First-principles data

Mo2NbSnS8 (space group Amm2), -2.4% uniaxial strain along [001] by rVV10 => mean density of states in a window of roughly ±0.4 eV centred on E_F 0.448 states/eV per atom, strain energy E_s 3.285 meV/atom, tension-positive uniaxial stress -2.122 GPa
La2HfRh4Ge3 (space group P-4m2, No. 115), under biaxial strain of +2% in the (100) plane by DFT (r2SCAN) => mean density of states in a window of roughly ±0.2 eV centred on E_F 0.504 states/eV per atom, strain energy E_s 8.007 meV/atom, mean in-plane stress (negative in compression) 3.265 GPa
GaAl2Sb3 (space group P3m1), P3m1 order with 33% unlike pairs by r²SCANh => calculated bandgap 1.14 eV
AlGaS2Se (space group Cmc21), +0.8% biaxial strain in the (010) plane by rev-vdW-DF2 => hole conductivity effective mass (directional harmonic mean) 0.600 m0, strain energy E_s 1.172 meV/atom, mean in-plane stress (negative in compression) 1.219 GPa